Ta(C2H5)Cl4(ads) → TaCl4(ads) + C2H5(ads) on Al3Ta(110) with Al termination; harmonic transition-state theory on RPBE//rev-vdW-DF2; base-10 logarithm of the forward reaction rate constant in s⁻¹ at 200 °C 7.7; base-10 logarithm of the forward reaction rate constant in s⁻¹ at 300 °C 8.6; base-10 logarithm of the forward reaction rate constant in s⁻¹ at 400 °C 9.2
the reaction Mo((CH3)3CN)* → Mo(CH3C(CH2)(CH3)N)* + H* on Mo/N-terminated β-Mo2N(001); harmonic transition-state theory on optB88-vdW//rev-vdW-DF2 (remark: the same calculation in rev-vdW-DF2 missed its lab check on barriers; the program warned about an electronic state); base-10 logarithm of the forward reaction rate constant in s⁻¹ at 200 °C 4.1; base-10 logarithm of the forward reaction rate constant in s⁻¹ at 300 °C 5.5; base-10 logarithm of the forward reaction rate constant in s⁻¹ at 400 °C 6.5
*Mo(CH3)Cl → *Mo(CH3) + *Cl over Mo(110); harmonic transition-state theory on r2SCAN+rVV10//rev-vdW-DF2 (remark: the same calculation in rev-vdW-DF2 missed its lab check on barriers; an earlier saddle may be higher); base-10 logarithm of the forward reaction rate constant in s⁻¹ at 200 °C 8.6; base-10 logarithm of the forward reaction rate constant in s⁻¹ at 300 °C 9.3; base-10 logarithm of the forward reaction rate constant in s⁻¹ at 400 °C 9.8; log10 of the reverse rate constant in s⁻¹ at 300 °C, per site at unit coverages 11.4
reaction Ru(chd)* → Ru* + chd* on Ru(10-11), chd: 1,3-cyclohexadiene; harmonic transition-state theory on RPBE//rev-vdW-DF2 (remark: DFT didn't follow the whole path); base-10 logarithm of the forward reaction rate constant in s⁻¹ at 200 °C -0.3; base-10 logarithm of the forward reaction rate constant in s⁻¹ at 300 °C 2.0; base-10 logarithm of the forward reaction rate constant in s⁻¹ at 400 °C 3.6; log10 of the reverse rate constant in s⁻¹ at 300 °C, per site at unit coverages 3.4
the reaction CHOH* → CH* + OH* on Al/Rh-terminated RhAl(110); harmonic transition-state theory on rev-vdW-DF2 (remark: this method missed its lab check on barriers); base-10 logarithm of the forward reaction rate constant in s⁻¹ at 200 °C 9.8; base-10 logarithm of the forward reaction rate constant in s⁻¹ at 300 °C 10.3; base-10 logarithm of the forward reaction rate constant in s⁻¹ at 400 °C 10.7; log10 of the reverse rate constant in s⁻¹ at 300 °C, per site at unit coverages 5.2
CH3CH(CH2)CH3 ligand dissociation on Al/Ir-terminated IrAl(110) (Al(CH3CH(CH2)CH3)F* → AlF* + CH3CH(CH2)CH3*); harmonic transition-state theory on RPBE//rev-vdW-DF2; base-10 logarithm of the forward reaction rate constant in s⁻¹ at 200 °C 2.2; base-10 logarithm of the forward reaction rate constant in s⁻¹ at 300 °C 4.0; base-10 logarithm of the forward reaction rate constant in s⁻¹ at 400 °C 5.2; log10 of the reverse rate constant in s⁻¹ at 300 °C, per site at unit coverages 4.2
dissociation of adsorbed cyclo[CH(SiCl2)CHCHCHCH] into adsorbed Cp and SiCl2 on the Si-terminated (10-11) surface of hexagonal MoSi2; harmonic transition-state theory on RPBE//rev-vdW-DF2; base-10 logarithm of the forward reaction rate constant in s⁻¹ at 200 °C 3.8; base-10 logarithm of the forward reaction rate constant in s⁻¹ at 300 °C 5.5; base-10 logarithm of the forward reaction rate constant in s⁻¹ at 400 °C 6.8; log10 of the reverse rate constant in s⁻¹ at 300 °C, per site at unit coverages 5.6
elementary step CH3NCH* + * → CH3N* + CH* on Co(0001); harmonic transition-state theory on r2SCAN+rVV10//rev-vdW-DF2 (remark: the same calculation in rev-vdW-DF2 missed its lab check on barriers; the barrier may be too low, as DFT didn't follow the whole path); base-10 logarithm of the forward reaction rate constant in s⁻¹ at 200 °C 2.3; base-10 logarithm of the forward reaction rate constant in s⁻¹ at 300 °C 4.2; base-10 logarithm of the forward reaction rate constant in s⁻¹ at 400 °C 5.6; log10 of the reverse rate constant in s⁻¹ at 300 °C, per site at unit coverages 3.5
reaction MoHCp2* → MoH(Cp)* + (Cp)* on Si-terminated Mo3Si(110); harmonic transition-state theory on optB88-vdW//rev-vdW-DF2 (remark: the same calculation in rev-vdW-DF2 missed its lab check on barriers); base-10 logarithm of the forward reaction rate constant in s⁻¹ at 200 °C 10.9; base-10 logarithm of the forward reaction rate constant in s⁻¹ at 300 °C 11.2; base-10 logarithm of the forward reaction rate constant in s⁻¹ at 400 °C 11.3; log10 of the reverse rate constant in s⁻¹ at 300 °C, per site at unit coverages -0.1
*CH2CO → *CH2C + *O over Pt(111); harmonic transition-state theory on optB88-vdW//rev-vdW-DF2 (remark: the same calculation in rev-vdW-DF2 missed its lab check on barriers); base-10 logarithm of the forward reaction rate constant in s⁻¹ at 200 °C -11.8; base-10 logarithm of the forward reaction rate constant in s⁻¹ at 300 °C -7.6; base-10 logarithm of the forward reaction rate constant in s⁻¹ at 400 °C -4.7; log10 of the reverse rate constant in s⁻¹ at 300 °C, per site at unit coverages -0.2; log10 of the reactive sticking coefficient at 300 °C -9.6
the reaction CHNH2* → CHNH* + H* on Al-terminated θ-CuAl2(001); harmonic transition-state theory on optB88-vdW//rev-vdW-DF2 (remark: the same calculation in rev-vdW-DF2 missed its lab check on barriers); base-10 logarithm of the forward reaction rate constant in s⁻¹ at 200 °C 0.7; base-10 logarithm of the forward reaction rate constant in s⁻¹ at 300 °C 2.9; base-10 logarithm of the forward reaction rate constant in s⁻¹ at 400 °C 4.5; log10 of the reverse rate constant in s⁻¹ at 300 °C, per site at unit coverages 3.3
*CH3O → *CH3 + *O over Ir(211); harmonic transition-state theory on RPBE//rev-vdW-DF2; base-10 logarithm of the forward reaction rate constant in s⁻¹ at 200 °C -2.0; base-10 logarithm of the forward reaction rate constant in s⁻¹ at 300 °C 0.7; base-10 logarithm of the forward reaction rate constant in s⁻¹ at 400 °C 2.5; log10 of the reverse rate constant in s⁻¹ at 300 °C, per site at unit coverages -6.4